{"formula": "GaCu₂Rh₅B₂", "sg": "P4/mbm, no. 127", "xc": "r²SCAN", "density of states at the Fermi level [per eV per atom]": 0.50}
{"formula": "SrSbAs", "sg": "Pm, no. 6", "xc": "r2SCAN+rVV10", "density of states at the Fermi level [per eV per atom]": 0.014}